α-cristobalite SiO2(101) with a single-silanol density of 4.9 nm⁻², band of the skeletal bend at N bonded to two C and Si (mixed with the skeletal bend at Si bonded to two C, N and O; rock of CH3 bonded to C; one mode per cell) at the reacting site after the step O-H* + SiMe3(NEt2) → O-SiMe2(NEt2)* + CH4, A_cell = 1.6 nm²
functional: r2SCAN+rVV10
remark: such values missed their lab check in r2SCAN+rVV10; the product may have lower forms
ω_harm: 512 cm⁻¹
harmonic wavenumber ν̃ of the deuterated analogue (D instead of H): 451 cm⁻¹